First-principles data

ordered Sn1.5Ge1.5N4 (R3, #146); WC; calculated maximum gap around the Fermi energy: 0.495 eV; calculated ε(lowest unoccupied) − ε(highest occupied): 0.495 eV
InAl3As4 (Cm); DFT-PBEsol; formation enthalpy: -0.36 eV per atom
wurtzite InP (P63mc), (11-20) surface, 4.2 Å film; HSE06@PBE; electron affinity χ: 3.32 eV [measured: InP (F-43m): electron affinity = 4.4 eV (300 K)]
Al2Co (P2/m, #10), (001) surface plane, 6.3 Å thin film; RPBE (remark: doubtful: it includes the strain energy of another functional's geometry); γ_surf: 1.62 J m-2